First-principles data

crystal	symmetry	system	functional	remark	result
AlGaP2	R3m	neutral Al-on-Ga antisite defect, relative to the pure elements, supercell of 28 atoms	PBE	-	formation energy -0.42 eV
1T-TiSe2	-	As dopant on a Se site, 25% As-doped	vdW-DF-C09	-	density of states N(E) averaged over approximately EF ± 0.4 eV 0.453 states/eV per atom
Ti3HfO8	I-42m	-	MACE-MPA-0 (machine-learned potential)	doubtful: the cell and its end members may not have kept one structure	HfO2–TiO2 mixing energy (P42/nmc endmembers as reference) -5.334 meV per atom
Nb2LiNaBr12	Pc	2D form, layer count 1	PBE	-	hole conductivity effective mass (directional harmonic mean) 1.619 m0